Simulation summary

Formula	Symmetry	Case	lab value	Method	Result
tetragonal Mg$_3$BN$_3$	P4/mmm	-	Mg3BN3 (hexagonal, Mg3BN3(I), low-pressure phase, P63/mmc): density = 2.39 g/cm³	r²SCAN	a-axis lattice constant 3.077 angstrom; lattice constant c 7.845 angstrom; ρ 2.811 g/cc; avg. NN distance r$_{NN}$ 1.749 angstrom; mean nearest-neighbour (NN) distance of magnesium for a coordination number of 4 2.186 angstrom
CaPd7	Fm-3m	Au substituting for Pd (next to 12 Pd), 1 in 28	-	r²SCAN	a-axis lattice constant 7.977 angstrom; average bond length at the dopant site (12 nearest neighbors) 2.839 angstrom; relative variation of the volume per atom 0.494 %